Simulation summary

Q: What does DFT (PBE) give for ScCu2InO4 (space group P-3m1) (remark: without LO-TO splitting)?
A: The highest phonon wavenumber at q = 0 (without LO–TO splitting) is 696 cm⁻¹.

Q: What does r2SCAN+D3(BJ) give for ordered AlP₀.₅As₀.₅ (space group R3m) (remark: without LO-TO splitting)?
A: The highest phonon wavenumber at q = 0 (without LO–TO splitting) is 428 cm⁻¹.

Task: estimate the PET-OMat-S (machine-learned potential) result for Pb1 S2 Sn1 (space group R3̄m) (remark: without LO-TO splitting).
Answer: highest phonon wavenumber at q = 0 (without LO–TO splitting) 220 cm⁻¹

Task: estimate the GFN1-xTB (tight binding) result for Si5 Sn1 (space group P3m1) (remark: without LO-TO splitting).
Answer: highest phonon wavenumber at q = 0 (without LO–TO splitting) 467 cm⁻¹

Q: What does DFT-LDA give for In4SbP3 (space group P-43m) (+2.4% biaxial strain in the (001) plane, other dimensions held) (remark: without LO-TO splitting)?
A: The highest phonon wavenumber at q = 0 (without LO–TO splitting) is 284 cm⁻¹.

Q: What does MACE-MPA-0 (machine-learned potential) give for Ga2 Y1 (space group P6/mmm) (+3% strain along [0001], no Poisson relaxation) (remark: without LO-TO splitting)?
A: The highest phonon wavenumber at q = 0 (without LO–TO splitting) is 254 cm⁻¹.

Task: estimate the PET-OMat-S (machine-learned potential) result for Ga1 Pd2 (space group P6̄2m) (remark: without LO-TO splitting).
Answer: highest phonon wavenumber at q = 0 (without LO–TO splitting) 215 cm⁻¹

Q: What does PET-OMat-S (machine-learned potential) give for Bi1 Ge1 S4 Sb1 (space group I4̄m2) (remark: without LO-TO splitting)?
A: The highest phonon wavenumber at q = 0 (without LO–TO splitting) is 224 cm⁻¹.